According to r2SCAN on HSE06 geometries, the (Ca_Al–C_O) defect complex in corundum (aluminium oxide) (charge 0, spin 1/2, about C1 symmetry, nucleus: O with 4 Al at 1.85 to 1.96 Å, 2.58 Å from the atom with the most spin) (remark: this charge is never the stable one) has an e²qQ/h for ¹⁷O of 2.39 MHz and a Voronoi spin population of the atom of 0.045 electrons.